First-principles data

Compound  Space group  System  Functional  QTAIM charge of the Pb atom with the defect in the +1 charge state [e]
In3AlAs4  P-43m, No. 215  substitutional lead on the aluminum site (Pb_Al), chemically ordered alloy  r²SCAN+rVV10  0.64